Simulation summary

Compound  Symmetry  Case  Method  Result
Zr4AlC2Sb  P-6m2  -  PET-MAD-S 1.6 (machine-learned potential)  formation enthalpy -0.88 eV per atom
ScFe4Ga  F-43m  -  r²SCAN  density of states N(E) averaged over approximately E_F ± 0.4 eV 0.773 states/eV per atom; spin polarisation in the vicinity of the Fermi level -35.64 %; maximum local spin moment 2.552 μB
Sc5P4O  I4  Ta_Sc defect (13-fold site), with 5% tantalum  r²SCAN  length of lattice vector a 8.135 Å; unit cell dimension c 5.285 Å; average distance from the dopant atom to the nearest neighboring atom 1.945 Å; change in cell volume per atom -0.425 %
Y4Al2O  I4/mmm  (100) surface, 6.8 Å film  r2SCAN+rVV10  density of states N(E) averaged over approximately E_F ± 0.2 eV 0.947 states/eV per atom